formula	case	theory	remark	smallest bond length between Ta of the adsorbate and Al of the surface [Å]	smallest bond length between I of the adsorbate and Al of the surface [Å]	longest Ta-I bond length in the adsorbate [Å]
TaI2 adsorbed on the Al-terminated Al3Ta(110) surface precovered with 17.2 Al atoms/nm²	1.4 nm² surface supercell	rev-vdW-DF2	the surface itself rearranges; an adsorbed state may be short-lived	2.67	2.70	3.04